compound; system; theory; ²⁷Al quadrupolar coupling constant [MHz]; Voronoi spin population of the atom [electrons]
wurtzite AlN; V_Al-Zr_Al pair, charge -1, spin 1/2, about C1 symmetry, nucleus: Al with 4 N at 1.88 to 1.90 Å, 4.6 Å from the atom with the most spin; DD-PBE0 on HSE06 geometries; 2.28; 0.004
α-Al2O3; Mg_Al, charge +1, spin 1, about C1 symmetry, nucleus: Al with 6 O at 1.83 to 1.99 Å, 6.6 Å from the atom with the most spin; DD-PBE0 on HSE06 geometries; -2.53; -0.009